Formula; Symmetry; Theory; Remark; Result
Hg3Mg3SeS5; P31m; MACE-MPA-0 (machine-learned potential); -; bulk modulus K 50 GPa
IrMn; P4/mmm; DFT (PBE); doubtful; maximum local spin moment 1.167 μB